Calculated properties

Formula	Space group	Case	Method	Surface energy [J/m2]
MgCd₃Te₄	Cm	(010) surface, film thickness 9.2 Å	r²SCAN	0.26